Simulation summary

Q: What does RPBE ΔSCF on r²SCAN+rVV10 geometries give for a C atom (in C5CrO5; bonded to O and Cr, and to 2 Ru of the surface) of reacted Cr(CO)6 (split into C5CrO5 (on Al and Ru) and CO (on Al and Ru)) on clean RuAl(110) (at a coverage of 1.00/nm²) (remark: its lab check passed, but had no case like this; other products may be lower)?
A: The C 1s BE (vs. EF, one-point calibration to experiment) is 285.20 eV.

Task: estimate the r²SCAN ΔSCF on r²SCAN+rVV10 geometries result for a C atom (in C12H31AlN3; bonded to 2 H, N and C; C-N 1.45 Å, C-C 1.53 Å; one of 4 alike) of reacted Al(NEt2)3 (turned into C12H31AlN3 (with H from the slab, on O)) on silanol-terminated SiO2 (α-cristobalite, (101) face) with 4.9 single ≡Si–OH sites per nm² (at a coverage of 0.61/nm²) (remark: its lab check passed, but had no case like this; other products may be lower).
Answer: BE(C 1s) relative to E_vac of the surface prior to adsorption (single-line experimental calibration) 290.90 eV

Q: What does RPBE ΔSCF on r²SCAN+rVV10 geometries give for a C atom (bonded to O and Ru) of intact adsorbed tricarbonyl(2,3-dimethylbutadiene)ruthenium on clean TiN(100) (at a coverage of 0.86/nm²) (remark: its lab check passed, but had no case like this)?
A: The C 1s BE (vs. EF, one-point calibration to experiment) is 286.25 eV.

Task: estimate the RPBE ΔSCF on r²SCAN+rVV10 geometries result for a C atom (in C12H11Mo; bonded to 2 C, and to 3 Mo of the surface) of reacted Mo(C6H6)2 (split into C12H11Mo (on Mo) and H (on Mo)) on Mo(110) (clean surface) (at a coverage of 0.89/nm²) (remark: its lab check passed, but had no case like this; other products may be lower).
Answer: C 1s BE (vs. EF, one-point calibration to experiment) 283.60 eV

Task: estimate the HSE06 ΔSCF on r²SCAN+rVV10 geometries result for a C atom (in C3H9AlNO; bonded to 3 H and C; one of 2 alike) of the adsorbed product of the step N-AlMe(OiPr)* + NH3 → N-Al(NH2)(OiPr)* + CH4 (earlier: AlMe2(OiPr) monomer binds at N-H and loses Me as CH4) on β-Si3N4(0001) (6.0 NH2/nm², 6.0 NH/nm²) (at a coverage of 0.67/nm²) (remark: its lab check passed, but had no case like this; the product may have lower forms).
Answer: BE(C 1s) relative to E_vac of the surface prior to adsorption (single-line experimental calibration) 288.78 eV

Task: estimate the r²SCAN ΔSCF on r²SCAN+rVV10 geometries result for a C atom (in CH3; bonded to 3 H, and to Ir of the surface) of the adsorbed product of the step InMe3 → InMe2* + Me* on Ir(111) (clean surface) (at a coverage of 0.98/nm²) (remark: its lab check passed, but had no case like this; the product may have lower forms).
Answer: C 1s BE (vs. EF, one-point calibration to experiment) 282.80 eV

Q: What does RPBE ΔSCF on r²SCAN+rVV10 geometries give for a C atom (in CH3Al; bonded to 3 H and Al) of reacted AlHMe2 (split into CH4Al (on O and Ru) and CH3 (on Ru)) on O(2×2)/Ru(0001) surface with hcp-site O at 1/4 ML coverage (at a coverage of 0.99/nm²) (remark: its lab check passed, but had no case like this; other products may be lower; the hole is probably overscreened in this small cell)?
A: The C 1s BE (vs. EF, one-point calibration to experiment) is 283.85 eV.

Task: estimate the r²SCAN ΔSCF on r²SCAN+rVV10 geometries result for a C atom (in C9H24HfN3; bonded to 2 H, N and C; one of 3 alike) of the adsorbed product of the step N-H* + Hf(NEtMe)4 → N-Hf(NEtMe)3* + HNEtMe on (10-10)-oriented AlN whose outermost Al atoms each carry one NH2 and whose outermost N atoms each carry one H (at a coverage of 1.08/nm²) (remark: its lab check passed, but had no case like this; the product may have lower forms).
Answer: BE(C 1s) relative to E_vac of the surface prior to adsorption (single-line experimental calibration) 289.24 eV